First-principles data

LaAgZn2 (Fm-3m) / HISS / density of states within about 0.2 eV of the Fermi energy 0.326 states/eV per atom / average v_F 5.521 10⁵ m/s
CoPtNi2Si5 (P3m1), (11-20) surface, 3.7 Å thick film / r2SCAN+rVV10 / density of states within about 0.2 eV of the Fermi energy 0.313 states/eV per atom / spin polarization P close to the Fermi level -6.07 % / largest single-site spin moment (m_max) 1.585 μ_B